Within r2SCAN ΔSCF, Mg on In's site next to Se on P's site in zinc-blende InP [F-43m] (charge 0, atom: Se with 1 Mg at 2.63 Å and 3 In at 2.70 Å, part of the defect) (remark: such values missed their lab check, which had only other elements; one k-point can split like atoms by about 0.3 eV) is found to have a core-level Se 3d binding-energy shift (relative to Se on P's site at charge +1) of -0.34 eV, an initial-state part of the Se 3d shift (relative to Se on P's site at charge +1) of -0.45 eV and a final-state (screening) part of the Se 3d shift (relative to Se on P's site at charge +1) of 0.11 eV.
The Al–H complex (Al_Zn–H_i) in zincblende SeZn (charge 0, atom: Se with 1 Al at 2.44 Å and 3 Zn at 2.46 to 2.48 Å, 2.4 Å from the defect) was studied in PBEsol ΔSCF on r2SCAN geometries (remark: such values missed their lab check, which had only other elements), where its core-level Se 3d binding-energy shift (relative to the perfect crystal) equals 0.06 eV.